Simulation summary

With rVV10, we obtain for C4H8N2S2 (C2/c) (at 2 GPa) a hole effective mass (harmonic mean over directions) of 2.403 m_0.
With GGA-PBEsol, we obtain for Ca2CO4 (Pnma) (remark: doubtful) a hole effective mass (harmonic mean over directions) of 2.096 m_0.
Calculations on SnH2Br2 (C2/c) with rVV10 (remark: doubtful) yield a hole effective mass (harmonic mean over directions) of 1.674 m_0.
With r²SCAN+rVV10, we obtain for ScBN2 (Pmma) a hole effective mass (harmonic mean over directions) of 0.595 m_0.
With r²SCAN, we obtain for Hg1 Pb4 S3 Se2 (I4/mmm) a hole effective mass (harmonic mean over directions) of 0.319 m_0.
With r²SCAN, we obtain for ordered CuAl0.5In0.5O2 (R-3m) (remark: doubtful: two programs disagree under PBEsol) a hole effective mass (harmonic mean over directions) of 2.994 m_0.
Calculations on Au1 Na3 S2 (R32) with LDA yield a hole effective mass (harmonic mean over directions) of 1.456 m_0.
With SCAN, we obtain for elpasolite caesium silver bismuth bromide a hole effective mass (harmonic mean over directions) of 0.364 m_0.
Calculations on C8H18As2O4 (C2/m) (at 2 GPa) with rVV10 (remark: doubtful) yield a hole effective mass (harmonic mean over directions) of 3.039 m_0.
Calculations on As1 S3 Si1 (C2/m) with rev-vdW-DF2 yield a hole effective mass (harmonic mean over directions) of 1.177 m_0 and a median optical transition energy of 4.003 eV.
With mBEEF, we obtain for UCdO4 (R-3m) (+4.5% biaxial strain in the (0001) plane, other dimensions held) a hole effective mass (harmonic mean over directions) of 2.206 m_0, a strain energy of 47.57 meV/atom and an avg. in-plane stress (+ = tension) of 12.02 GPa.
With HISS, we obtain for C12H8AgN5O3 (C2) (at 1 GPa) (remark: doubtful) a hole effective mass (harmonic mean over directions) of 4.434 m_0.
Calculations on ordered LaTa0.5Nb0.5N2O (Pm) with LDA (remark: doubtful) yield a hole effective mass (harmonic mean over directions) of 1.506 m_0.
Calculations on Cu2 Hg1 S1 Si1 Te3 (Cm) with TASK yield a hole effective mass (harmonic mean over directions) of 0.242 m_0.
Calculations on Ba1 Bi1 F1 Se2 (P4/nmm) (under uniaxial strain of +1.5% in the [110] direction, other dimensions fixed) with GLLB-SC yield a hole effective mass (harmonic mean over directions) of 0.328 m_0.
With LDA, we obtain for elemental fluorine (I-43m) a hole effective mass (harmonic mean over directions) of 3.522 m_0.